elementary step *N2H4 → 2 *NH2 on Mo(321) in the presence of 3.0 preadsorbed (CH3)3CN species per nm², A = 1.67 nm² by rev-vdW-DF2 (remark: this method missed its lab check on clean surfaces' barriers; the layer has a lower arrangement that the search missed; the layer rearranges into a higher form than its reference, and a lower one may exist; the search may have missed a lower arrangement of the layer) → activation energy (Ea) relative to the adsorbed reactant state 0.22 eV, transition-state energy relative to the separately adsorbed products 3.55 eV
surface reaction SiH3OC(CH3)(CHC(CH3)(O))_ads → acac_ads + SiH3_ads on Ru(10-11), acac: acetylacetonate by rev-vdW-DF2 (remark: this method missed its lab check; a lower, chelated state may have been missed; the path may rise further; it probably has a faster way to split; only an estimate, as no saddle converged) → activation energy (Ea) relative to the adsorbed reactant state 0.05 eV